Calculated properties

Calculations on Y₂Ir₆B [Fm3̄m] with PBEsol yield an electronic DOS in a window of about ±0.2 eV centered on the Fermi energy of 0.452 states/eV per atom.
With r2SCAN, we obtain for RuFeNi₄ [Pmmm] an electronic DOS in a window of about ±0.2 eV centered on the Fermi energy of 0.926 states/eV per atom, an electron spin polarization in an energy window around E_F of -17.57 % and a largest on-site spin moment of 3.042 Bohr magnetons.